## α-ZrNI (Pmmn)
PBE+D3(BJ) results
remark: doubtful
static permittivity: 16.9

## cubic strontium titanium oxide, at 4 GPa
PBEsol results
static permittivity: 909.4
experiment: SrTiO3 (Pm-3m) at ambient pressure: static permittivity 310 (293 K)